Simulation summary

Within r²SCAN, F1 Fr2 I1 [P4/nmm] is found to have a r2SCAN gap without the coupling of 4.24 eV.
Within r²SCAN, Au2 Sc1 Sn1 [Fm-3m] is found to have an interband ε2 (3 eV) of 9.9 and an interband ε2 (5 eV) of 7.7.